Simulation summary

Within r2SCAN, Ti4Nb3Sn in P4/mmm is found to have a field gradient Vzz (Ti) of -1.31 ×10²¹ V/m², a field gradient's asymmetry (Ti) of 0.83, a quadrupole coupling size (Ti) of 7.80 MHz, a highest NQR line (Ti) of 1.55 MHz, a field gradient Vzz (Sn) of 0.88 ×10²¹ V/m² and a field gradient's asymmetry (Sn) of 0.00. Within r2SCAN, Zr5CuZn4 in P4/mmm is found to have a states at the Fermi level of 0.67 per eV per atom. BiCu2RuO6 in C2/c was studied in r2SCAN, where its net moment equals 0.10 μB per atom. Within r2SCAN, SrRhGa in Pnma is found to have a nearest neighbours (Rh–Ga) of 2.56 Å and a nearest neighbours (Sr–Rh) of 3.05 Å. Zr3Ti2In3 in P63/mcm was studied in r2SCAN, where its field gradient Vzz (Zr) equals -3.72 ×10²¹ V/m², its field gradient's asymmetry (Zr) equals 0.56, its quadrupole coupling size (Zr) equals 15.8 MHz, its highest NQR line (Zr) equals 4.50 MHz, its field gradient Vzz (Ti) equals -3.06 ×10²¹ V/m² and its field gradient's asymmetry (Ti) equals 0.00. Ca2ZnIn in P4/mmm was studied in r2SCAN, where its interband ε2 (0.5 eV) equals 160, its interband ε2 (0.75 eV) equals 44, its interband ε2 (1 eV) equals 15, its interband ε2 (1.25 eV) equals 9.6, its interband ε2 (1.5 eV) equals 12 and its interband ε2 (2 eV) equals 11. Within r2SCAN, Ca2ZnGa in Fm-3m is found to have a colour CIELAB (L*) of 79, a colour CIELAB (a*) of 7, a colour CIELAB (b*) of -5 and a colour CIELAB (C*) of 9. Within r2SCAN+U, Cs2AgPuI6 in C2/m is found to have an energy above hull of 0.0 meV/atom and a density of 5.06 g/cm³. Within r2SCAN+U, cobalt pyrovanadate in P21/c is found to have a Neel temperature of 13 K, a mean field temperature of 29 K, a Curie Weiss temperature of 3.0 K, a magnon bandwidth of 7.2 meV, a fastest magnon speed of 0.71 km/s and a slowest magnon speed of 0.44 km/s. LaMgIn2Al in I-4m2 was studied in r2SCAN, where its interband ε2 (0.5 eV) equals 57, its interband ε2 (0.75 eV) equals 33, its interband ε2 (1 eV) equals 37, its interband ε2 (1.25 eV) equals 28, its interband ε2 (1.5 eV) equals 22 and its interband ε2 (2 eV) equals 27. Within r2SCAN, neodymium phosphide in Fm-3m is found to have a unscreened plasma energy of free electrons of 1.78 eV, a lowest plasmon of 10.72 eV, a sunlight absorbed by an opaque piece of 64 %, a daylight through a 10 nm film of 45 % and a mean interband ε2 from 800 to 2500 nm of 11. Mn4CoAl5 in P4/mmm was studied in r2SCAN, where its energy of formation equals -0.36 eV per atom. Sc5Zr4Ag in P4/mmm was studied in r2SCAN, where its elastic constant (C11) equals 127 GPa, its elastic constant (C12) equals 32.2 GPa, its elastic constant (C13) equals 58.2 GPa, its elastic constant (C33) equals 104 GPa, its elastic constant (C44) equals 48.1 GPa and its elastic constant (C66) equals 23.1 GPa. Au2Al2Sn in P63/mmc was studied in r2SCAN, where its interband ε2 (0.5 eV) equals 35, its interband ε2 (0.75 eV) equals 35, its interband ε2 (1 eV) equals 44, its interband ε2 (1.25 eV) equals 29, its interband ε2 (1.5 eV) equals 27 and its interband ε2 (2 eV) equals 29. Within r2SCAN+U, calcium manganese pyrophosphate in P21/c is found to have an electron mass (at 12° from [101]) of 0.48 m_e, an electron mass (along b) of 0.53 m_e and an electron mass (along [10−1]) of 0.56 m_e. Within r2SCAN, Mg2Zr2NiPtZn2 in P-4m2 is found to have a mean Bader charge (Mg) of 1.58 e, a mean Bader charge (Zr) of 1.41 e, a mean Bader charge (Ni) of -1.74 e, a mean Bader charge (Pt) of -2.38 e and a mean Bader charge (Zn) of -0.93 e.